We ran MPB, on r²SCAN with the gap of VASP's r²SCAN on 1:2 ordered perovskite Ba3MgTa2O9 (gap: own, wavelength: 450, height: 90) and found that its minimum waveguide pitch (two guides, λ = 450 nm) is 668 nm.
When K1 O3 Pa1 in Pm-3m is calculated with MPB, on r²SCAN with the gap of HSE06, the minimum waveguide pitch (two guides, λ = 450 nm) is 900 nm.